CuAsSe2 (space group Pnma), Mn substituting for Cu, 25% Mn | rVV10 (remark: doubtful: the moment doesn't fit the electron count, so bands are partly filled on this k-mesh) | total spin moment m_s of the cell: 4.572 Bohr magnetons | maximum site-projected spin moment: 4.039 Bohr magnetons
Fe₃Ni₅ (space group R3m) | PET-OMat-S (machine-learned potential) | atomic volume: 11 A^3/atom
Ag₂Au₂Sn (space group C2/c) | DFT-PBEsol | atomic volume: 18 A^3/atom
CoTi₂Zn (space group P4/mmm) | DFT-PBEsol | formation energy: -0.3 eV per atom
ordered Hf₀.₅Zr₀.₅SeTe (space group C2/m) | r2SCAN+D3(BJ) (remark: doubtful: a label or description may not fit the structure that was computed) | cell length a: 6.700 Å
EuGe₃Pt (space group I4mm) | DFT-HSE06 | maximum site-projected spin moment: 6.944 Bohr magnetons
D019 Co₃Pt (space group P6₃/mmc), neutral B interstitial (Bᵢ), 24-atom cell | DFT-r2SCAN | electronic density of states near the Fermi level (within about 0.4 eV): 0.691 states/eV per atom | spin polarization near the Fermi level: -65.31 % | total spin moment m_s of the cell: 34.75 Bohr magnetons | maximum site-projected spin moment: 1.985 Bohr magnetons
Ge₂Hf₂Ni (010) surface (space group C2/m), 7.8 Å film | DFT-HSE06 (remark: doubtful: it includes the strain energy of another functional's geometry) | γ_surf: 2.3 J m⁻²
BiFSrZn (space group P4/nmm), Si replacing Bi (Si_Bi), 1 in 8 | r2SCAN+D3(BJ)-ATM+SOC | substitutional energy: 0.2 eV
ClHK₂O (space group P2₁/m) | DFT-r2SCAN (remark: doubtful) | m_h* (harmonic average over directions): 3.665 m_0
Co₃Fe₂Pt₄ (001) surface (space group C2/m), 22.5 Å film | EV93 | computed band-gap energy: 0.0 eV
BaRuV2O8 (space group P-3m1), (10-10) surface, 9.5 Å film | DFT-r2SCAN | γ_surf: 1.4 J m⁻²
La₃O₆Y (space group R-3), N replacing O (N_O) (site 1 of 2), 1 in 24 | r2SCAN+D3(BJ) | computed HOMO-LUMO gap: 1.303 eV
In₂O₇Si₂ (space group Fd-3m), Sb replacing Si (Sb_Si), 1 in 8 | DFT-r2SCAN | cell length a: 9.563 Å | average distance from the dopant site to its 6 nearest neighbors: 1.964 Å | change in cell volume per atom: 4.189 %
Rh₂Ta₃V₃ (10-10) surface (space group R32), 8.0 Å film | r2SCAN+SOC (remark: doubtful: it includes the strain energy of another functional's geometry) | γ_surf: 3.0 J m⁻²
CrGaF4 (space group C2/c) | r2SCAN+rVV10 | computed largest gap near E_F: 1.257 eV | computed HOMO-LUMO gap: 1.257 eV
Ni8Al (space group I4/mmm), neutral Ni vacancy (next to 1 Al and 11 Ni), 27-atom cell | HISS | total spin moment m_s of the cell: 17.88 Bohr magnetons | maximum site-projected spin moment: 0.964 Bohr magnetons
MgLa2SiO6 (space group I4/m), (100) surface, 10.7 Å film | optPBE-vdW (remark: doubtful: it includes the strain energy of another functional's geometry) | γ_surf: 1.3 J m⁻²
In₅MgNi₆ (space group C2/m) | DFT-PBEsol | bulk modulus B: 130 GPa
Au₄CeZn₂ (100) surface (space group I4/mmm), 3.5 Å film | DFT-HSE06 | electronic density of states near the Fermi level (within about 0.2 eV): 0.265 states/eV per atom | spin polarization near the Fermi level: 9.01 % | maximum site-projected spin moment: 1.039 Bohr magnetons
ordered Sr₂Mg₀.₅Zn₀.₅Sb₂ (space group Cm) | DFT (LDA) | computed band-gap energy: 0.6 eV
PdCuP2O7 (space group C2), neutral O vacancy (site 4 of 4), 33-atom cell | DFT-r2SCAN (remark: not the ground state) | electronic density of states near the Fermi level (within about 0.4 eV): 0.092 states/eV per atom | spin polarization near the Fermi level: -16.86 % | total spin moment m_s of the cell: 2.999 Bohr magnetons | maximum site-projected spin moment: 0.712 Bohr magnetons
ordered CaBiO₂I₀.₂₅Cl₀.₇₅ (space group Cm) | DFT-PBEsol | computed band-gap energy: 3.2 eV
Hf5Ge3 (space group P63/mcm), Sb substituting for Ge, 1 in 12 | DFT-HSE06 | electronic density of states near the Fermi level (within about 0.4 eV): 0.390 states/eV per atom